Simulation summary

According to rev-vdW-DF2, AlH3Cl(a) → AlH2Cl(a) + H(a) on the Mo(110) facet (remark: the program warned about an electronic state; the barrier may be too low, as DFT didn't follow the whole path) has a length of the breaking Al-H bond in the transition state of 2.50 angstrom, a magnitude of the imaginary frequency at the transition state in the rigid-slab approximation of 411 1/cm, a net atomic Bader charges summed over the adsorbate in the transition state of -0.83 e and a ΔE_ZPE‡ for the forward reaction of 0.00 eV.